DFT results

Crystal; Symmetry; Method; Formation energy [eV/atom]
Cs1 S2 Sb1; P21/c; r2SCAN+rVV10; -0.89